DFT results

Ge6 Se8 Sn1, nanosheet
functional: DFT-PBEsol
ionization potential: 5.41 eV

As1 Rh1 Zr1 in F4̄3m, (110)-oriented surface, 4.3 Å film
functional: DFT-r2SCAN
ionization potential: 3.90 eV

Cl2 Li1 Rb1 in P4/nmm, (100)-oriented surface, 4.7 Å film
functional: HSE12s
ionization potential: 7.66 eV

As1 In2 P1 in Pmn2₁, (100)-oriented surface, 4.2 Å film
functional: DFT-PBEsol
ionization potential: 5.24 eV